Computed values

Pb2ZnGe2O7 (P-42_1m, No. 113)
functional: LDA
theoretical smallest direct gap: 2.318 eV